Computed values

CHNH2* dissociation to NH2* + CH* on Si-terminated TiSi2 (C54) (111) / r2SCAN+rVV10//rev-vdW-DF2 (remark: the same calculation in rev-vdW-DF2 missed its lab check) / activation barrier relative to the adsorbed reactant 1.10 eV
ZnI adsorbed on the Mo (110) facet / rev-vdW-DF2 (remark: a bond is so stretched that an adsorbate may be little more than its pieces) / Bader charge on the adsorbate (net) -0.41 e / adsorbate-induced work function change, one adsorbate per 1.12 nm² -0.42 eV / highest harmonic vibrational frequency of the adsorbate 149 cm⁻¹
a-Ga-Zn-O (Ga:Zn = 1:5) containing an H_i defect, realization no. 7 of the 150-atom cell / DD-PBE0 (remark: a learned potential made the glass; the activation energy is too high, to judge by measurements) / long-range migration barrier from the lowest-energy site, charge state +1 1.44 eV
C6H5NH2 + Si(NH2)4 → NH3 + Si(NH2)3(NHC6H5) transition state (gas phase), singlet path; second reactant: a molecular model of an amino group; surface modeled: silicon nitride / ωB97X-D3(BJ) / H···N separation in the bond undergoing cleavage 1.42 Å / breaking-bond H-N MBO 0.31 / Si···N separation in the bond undergoing cleavage 1.88 Å / breaking-bond Si-N MBO 0.79 / length of the forming H–N bond 1.18 Å / Mayer bond order of the forming H-N bond 0.61
IGZO (P2/m), lithium on the zinc site (Li_Zn), ordered-cation model, N↑ − N↓ equivalent to 2 μB at q = +1 and 1 μB at q = 0 / DD-r2SCAN / mass-weighted atomic displacement between the relaxed +1 and 0 charge states 2.96 amu^½ Å / largest atomic displacement between the +1 and 0 charge states 0.17 Å
MgCp2 adsorbed on amorphous Si3N4 with 4.3 NH2 and 4.3 NH per nm², non-dissociative adsorption, θ = 0.86 nm⁻² / r2SCAN+rVV10 (remark: not checked against measurements; partly dissociated, with a bond stretched by over 18%; one small patch, and a learned potential made the glass; the surface is metastable, as it has a lower form) / adsorption energy, defined as E(adsorbate/surface) − E(surface) − E(free adsorbate) -1.24 eV
amorphous Al2O3 with 7.2 OH per nm², reaction [C5H7O2]* + Mo(PhEt)2 → [C5H7O2]Mo(PhEt)* + PhEt (Mo(PhEt)2 = bis(ethylbenzene)molybdenum) at a full inhibitor layer of acetylacetone (enol) (bound by Hacac + OH* → C5H7O2* + H2O; 3.6 per nm²), 1.11 nm² cell / rev-vdW-DF2//r2SCAN+rVV10 (remark: not checked against measurements; one patch of a glass that a learned potential made; the slab has a lower form) / overall energy change of reaction from isolated reactants to isolated products 1.39 eV
SrTiO3 in the perovskite structure with 1 La and 1 Al substituting for Sr and Ti, respectively, per 4 f.u., most stable candidate in the search, 0% biaxially strained (001) layer with P1 symmetry / DD-PBE0 on r2SCAN+rVV10 geometries (remark: not checked against measurements; for one orientation of the dopants) / theoretical band gap 3.6 eV